Computed values

crystal  space group  system  theory  remark  result
Mo3Os2SiC  Fd-3m, cubic  -  DFT-PBEsol  -  net magnetization 0.0 μB/atom
TaMnCo2  Fm-3m, cubic  -  DFT-r2SCAN  -  mass density 11.16 g cm⁻³; energy above the lowest-energy combination of other phases -88 meV per atom; atomization energy per atom 5.45 eV atom⁻¹; density of states at the Fermi level 0.49 per eV per atom
ZrV2O4  P4122, tetragonal  -  r2SCAN+U  -  mass density 5.25 g cm⁻³; energy above the lowest-energy combination of other phases 102 meV per atom
MgFeGe  P4/nmm, tetragonal  double counting: fixed, bands: r2scan, kelvin: 600  r2SCAN+DMFT at 600 K with a fixed double counting, paramagnetic  -  DMFT-calculated electronic gap of the paramagnet 0.0 eV; largest long-lived local moment along one axis in paramagnetic DMFT 0.58 μ_B; largest DMFT instantaneous on-site magnetic moment (z component) 1.81 μ_B
RaMnFe4O8  P31c, trigonal  -  r2SCAN+U  -  cell volume per atom 13 Å³ per atom
VN  I4/mmm  (100) surface  DFT-r2SCAN  perhaps lowered by a distortion  surface formation energy 1.9 J/m^2
Ni2ZrO4  P41, tetragonal  -  r2SCAN+U  -  highest magnetic moment on any atom 1.67 μ_B; net magnetization 0.00 T; min(E_non-FM) − EFM -12 meV per magnetic atom
Ti3Mn3GeSi2  Pnma, orthorhombic  -  DFT-r2SCAN  -  bulk modulus B 125 GPa
CaReO3  Pnma, orthorhombic  -  DFT-HSE06  -  calculated smallest direct band-gap energy Eg,dir 2.60 eV
Nb2VO5  C2/m, monoclinic  -  r2SCAN+U  -  mass density 5.55 g cm⁻³; energy above the lowest-energy combination of other phases 83 meV per atom
Hg2GeBi4  P3m1, trigonal  -  r2SCAN+rVV10  -  formation energy 0.0 eV atom⁻¹
Li3BaHoO4  Pnma, orthorhombic  -  DFT-r2SCAN  -  mass density 5.91 g cm⁻³; energy above the lowest-energy combination of other phases 32 meV per atom
GeSeS2  P212121  -  DFT-HSE06  -  calculated bandgap energy 2.4 eV
Nb2Mn3Sn  P63/mmc  double counting: fixed, bands: r2scan, kelvin: 600  r2SCAN+DMFT at 600 K with a fixed double counting  -  DMFT magnetic-ion character of the band-edge states (lesser of the two edge values, 0 if there is no gap or a broad band defines it) 0.00 %
NaMgHgSbTe  P3m1, trigonal  -  r2SCAN+rVV10  without spin-orbit coupling  calculated bandgap energy 0.0 eV
FeGa2Ti6O6  C2/m, monoclinic  -  DFT-r2SCAN  -  cell volume per atom 12 Å³ per atom